Calculated properties

monoclinic Ga₄Ir₂Sr₃ (C2/m, No. 12), La substituting for Sr (LaSr) (15-fold site), 1 in every 12 substituted
functional: r²SCAN
substitutional energy: -0.7 eV

tetragonal Ba₂GaSr (P4/mmm, No. 123), La substituting for Ba (LaBa), 1 in every 16 substituted
functional: r²SCAN
substitutional energy: 0.0 eV

tetragonal AuIn₃Mg₁₂ (P4/mmm, No. 123), Cd substituting for In (CdIn) (site 1 of 2), 1 in every 6 substituted
functional: WC
remark: doubtful: it includes the strain energy of another functional's geometry
substitutional energy: 0.1 eV

Al2CS (P-4m2), As substituting for C, 1 in 8
functional: GGA-PBEsol
remark: doubtful
substitutional energy: -0.4 eV